formula & symmetry & case & theory & result \\
\hline
Bi2O3 & Pccn & - & G0W0 from r2SCAN (with r2SCAN's spin-orbit coupling added) & calculated minimum direct band gap (G0W0+SOC) 3.55 eV; calculated energy of the minimum direct gap above E$_{g}$ in G₀W₀ with SO coupling 0.00 eV \\
Cu$_3$BO$_3$ & R-3c, No. 167 & temperature: 600, bands: hse06, carriers: holes, doping: 19 & AMSET without the carriers' screening of phonons (r2SCAN's bands fitted to HSE06's, with spin-orbit coupling) & AMSET-calculated hole mobility μ$_{h}$ at 600 K 6 cm2/V·s; AMSET hole mobility along the second-best axis at 600 K 6 cm2/V·s; polar optical phonon (POP) fraction of intrinsic hole scattering at 600 K 97 %; polar optical phonon scattering rate of holes in the pure crystal at 600 K 265.3 per ps; μ$_{h}$ (p = 10¹⁹ cm⁻³, 600 K, AMSET) 5 cm2/V·s; hole conductivity σ$_{p}$ from AMSET (10¹⁹ holes/cm³, 600 K) 8 S/cm \\